{"compound": "Sn8CuAu", "space_group": "No. 21", "method": "DFT-LDA", "remark": "doubtful", "density of electronic states g(E) within roughly 0.2 eV on either side of the Fermi level [states/eV per atom]": 0.445}
{"compound": "SnHfS2Se2", "system": "2D form, -1.5% uniaxial strain in its plane, at right angles to a shortest lattice vector", "method": "HSE", "calculated direct band gap [eV]": 1.061}
{"compound": "Lu2Si2O7", "space_group": "Fd-3m", "system": "+0.5% uniaxial strain along [110]", "method": "MS2", "remark": "doubtful", "reciprocal of the direction-averaged inverse hole effective mass [m0]": 1.329}
{"compound": "Hf2ZrC2Si", "space_group": "No. 156", "system": "-2.4% biaxial strain in the (0001) plane", "method": "GGA-PBEsol", "lattice parameter a [Å]": 3.204, "c [Å]": 9.443, "D_calc [g/cm^3]": 9.894, "mean nearest-neighbor separation [Å]": 2.332, "shortest Hf–neighbor distance in the first coordination shell [Å]": 2.209, "longest Hf–neighbour distance in the first coordination sphere [Å]": 2.311}